SiCl₂I_ads → SiCl₂_ads + I_ads on silicon-terminated tetragonal MoSi₂(112) by rev-vdW-DF2 → Si–I distance in the transition state, breaking bond 3.05 angstrom, modulus of the imaginary harmonic frequency of the transition structure on a rigid slab 11 cm-1, net QTAIM charge on the adsorbate in the transition state -0.50 e, ZPE(TS) − ZPE(reactant state) -0.02 eV
reaction YCl₃(OH₂)(g) + e⁻ → YCl₂(OH₂)(g) + Cl⁻(g) by r2SCAN-D4//ωB97X-D3(BJ) (remark: not checked against measurements) → thermochemical onset at 0 K 1.99 eV
a-SiCN:H (39 at.% H, Si₃₆N₂₂C₂₈H₅₄), reaction Si-H + HF → Si-F + H2 of one molecule with one Si-H bond, at one 1.49 Å bond picked as typical, with the attacked Si bonded to 1 H and 3 C, and the leaving H to 1 Si, at the transition state by r2SCAN+rVV10 (remark: the glass is a bond-switching model) → attacked-Si Bader charge 2.76 e, Bader charge on the leaving H atom -0.51 e, Bader effective charge of the F atom originating from the molecule -0.77 e, net Bader charge on the transferring H 0.46 e
Pt(111) with 8.4 O per nm² on its terrace, etch step *PtO + *O → PtO2(g) (the Pt is an adatom, and takes O from the terrace), 1.07 nm² cell by r2SCAN+rVV10 (remark: not checked against measurements) → reaction energy to the separated products 1.02 eV, surface reaction energy before product desorption -0.97 eV, energy to desorb the gaseous product 1.99 eV
a-InGaZnO (In:Ga:Zn = 2:3:1), O atom (neighbours Ga at 1.94 Å (which has 6 O), Ga at 1.97 Å (5 O), In at 2.06 Å (5 O); 2.81 Å from the defect) at an O vacancy (charge 0; the missing O was bonded to 2 In and 1 Ga; nearest metals In at 2.2 Å, In at 2.3 Å, Ga at 2.9 Å, In at 3.0 Å and Zn at 3.4 Å) by HSE06 on r2SCAN geometries (remark: such values missed their lab check; a learned potential made the glass; it may ionize in a larger cell) → ¹⁷O quadrupolar coupling constant C_Q 4.49 MHz, EFG asymmetry parameter η 0.31
gaseous ZrBr, name: zirconium monobromide by B2GP-PLYP-D3(BJ)//ωB97X-D3(BJ) (remark: a ground state's spin is unsure) → ionization energy without geometry relaxation 6.52 eV
gas-phase BCl₂⁺ production via e⁻ + BCl₂(O₂CH) → BCl₂⁺ + O₂CH + 2e⁻ by CCSD(T)//ωB97X-D3(BJ) (remark: not checked against measurements) → thermochemical onset at 0 K 13.05 eV
a-InGaZnO₄ obtained at a quenching rate of 3 K ps⁻¹, Zn atom (bonded to 4 O; 3.19 Å from the defect) at interstitial H (charge +1; as a hydroxyl; nearest metals Ga at 2.3 Å, In at 2.5 Å, In at 2.8 Å, In at 3.1 Å and Zn at 3.2 Å) by r2SCAN (remark: not checked against measurements; a learned potential made the glass; without the cell's charged background, about 0.2 eV higher per unit of positive charge; with the core hole its sign may differ) → initial-state ΔBE(Zn 1s) vs. the Zn mean in the defect-free film 0.38 eV, Zn 1s BE shift (initial state only, same atom, defective minus pristine) 0.02 eV
gallium–zirconium neutral-atom pair in isolation, lowest potential curve found, separated-atom asymptote set to zero by scalar-relativistic ωB97M-V (remark: not checked against measurements) → interatomic potential at 1.3 Å 39.78 eV, interatomic potential at 1.4 Å 26.28 eV, interatomic potential at 1.5 Å 17.36 eV, interatomic potential at 1.6 Å 11.20 eV, interatomic potential at 1.8 Å 4.257 eV, interatomic potential at 2 Å 1.149 eV
one H2 molecule on free-standing monolayer 1H-WSe2 with one Se vacancy in the upper face by r2SCAN+rVV10 (remark: r2SCAN+rVV10 missed its lab check on the few such cases measured; the molecule can also react with the sheet) → adsorption energy (in its physisorption well on the upper side, negative if bound) -0.076 eV
hydrogenated amorphous silicon carbonitride (SiCN:H) with 21% H (modelled as Si46N32C26H28), one H2O molecule, at one cell's lowest site, centred 2.06 Å from the nearest atom of the undisturbed glass, closest contact H to N 1.80 Å, at rest by r2SCAN+rVV10 (remark: the glass is a bond-switching model; for the intact gas, which may also react with the glass) → q_Bader(molecule) -0.04 e, longest molecular bond length 1.000 angstrom, largest single-atom displacement of the glass network 0.27 angstrom, strain energy of the glass network 0.05 eV
short-circuited Ir/o-Hf₀.₅Zr₀.₅O₂/Ir heterostructure (polar Pca2_1 phase, all layers (111)-oriented), thickness: 8 cation planes, alloy: ordered, electrodes: fcc Ir strained to the film, model: abrupt single-domain, P reference: cubic fluorite, plane numbering: along P by r2SCAN+rVV10 (remark: not checked against measurements) → mean net Bader charge on the cations of cation layer 1 2.60 e, mean net Bader charge on the cations of cation layer 2 2.67 e, mean net Bader charge on the cations of cation layer 3 2.67 e, mean net Bader charge on the cations of cation layer 4 2.67 e, mean net Bader charge on the cations of cation layer 5 2.67 e, mean net Bader charge on the cations of cation layer 6 2.67 e
ordered Hf₀.₅Zr₀.₅O₂ (Pc), H–Si complex (Hᵢ–Si_Hf), polar orthorhombic phase, Hf and Zr in alternate (001) planes, charge +1, C1 symmetry, atom: the defect's H, with 1 O and 1 Zr as neighbours by r2SCAN (remark: the structure may be metastable in r2SCAN) → on-site force constant along the stiffest axis (all other atoms fixed) 43.3 eV/Å², middle eigenvalue of the on-site force-constant matrix with all other atoms held fixed 4.81 eV/Å², on-site force constant along the softest direction (all other atoms fixed) 1.12 eV/Å², EZP(H) − EZP(D) in the harmonic approximation 90 meV
the gas-phase reaction Si(CH3)3(N(CH3)2) + Si(OH)3(Si(OH)3) → Si(CH3)3(Si(OH)3) + Si(OH)3(N(CH3)2), second reactant: a molecular model of an oxygen vacancy, which is an Si-Si bond; surface modeled: silica by ωB97M-V//ωB97X-D3(BJ) (remark: not checked against measurements) → enthalpy of reaction at 298 K -17.1 kJ mol⁻¹, reaction Gibbs energy ΔrG at 100 °C and 1 bar -24.3 kJ mol⁻¹, reaction Gibbs energy ΔrG at 200 °C and 1 bar -26.0 kJ mol⁻¹, reaction Gibbs energy ΔrG at 300 °C and 1 bar -27.7 kJ mol⁻¹, reaction Gibbs energy ΔrG at 400 °C and 1 bar -29.4 kJ mol⁻¹
W on In's site with added H near the interface of amorphous HfO2 on amorphous In3GaZn2O8, 1.3 Å into the amorphous In3GaZn2O8 from interface 1 by HSE06 (remark: one site in one model; includes a wider rearrangement of the stack; its depth differs with its charge; not checked against measurements) → binding energy of H relative to a free H atom (positive if bound), charge state +3 before and after binding 2.62 eV, binding energy with respect to atomic H (positive = exothermic binding) at EF = EV of amorphous In₃GaZn₂O₈ 5.05 eV, E_bind of H (isolated-atom reference, positive = stable against loss of the atom), EF at mid-gap of amorphous In₃GaZn₂O₈ 3.92 eV, hydrogen binding energy (positive when bound, relative to the free atom) for EF at the bottom of the conduction band of amorphous In₃GaZn₂O₈ 2.79 eV
O interstitial in amorphous In-Ga-O (In:Ga = 1:1), at a site where it rests at charge 0 as a peroxide ion, with O bonded to Ga at 1.92 Å, Ga at 2.08 Å, In at 2.56 Å, and O bonded to Ga at 2.07 Å, In at 2.12 Å, Fermi level at the conduction band minimum, against ½O2 by HSE06 (remark: a learned potential made the glass; not checked against measurements, and a related check on crystals missed; one site in one model) → E_form, charge state 0 1.20 eV, E_form, charge state -2 -0.22 eV